Calculated properties

formula, system, method, remark, equilibrium defect charge state across the full band gap of Si₀.₅Ge₀.₅ [e]
a regular Si-Si bond near the interface of SiO2 on Si0.5Ge0.5(001) strained to Si, "1.6 Å into the Si0.5Ge0.5 from interface 1, at a site bonded to 1 Ge + 1 O + 2 Si", HSE, one site in one model; shallow levels aren't counted, 0.00